According to r²SCAN+rVV10, KLuTe$_2$ in R$\bar{3}$m has a ΔE$_{hull}$ of 0.0 meV/atom, an energy of cohesion of 4.20 eV per atom, a mass per unit volume of 5.78 g/cm^3 and a formation enthalpy with spin-orbit coupling of -1.565 eV per atom. According to r²SCAN+rVV10, LiTlSm$_2$S$_4$ in Cmcm (remark: 4f levels left out) has a ΔE$_{hull}$ of 14 meV/atom, a mass per unit volume of 5.46 g/cm^3 and a formation enthalpy with spin-orbit coupling of -1.863 eV per atom.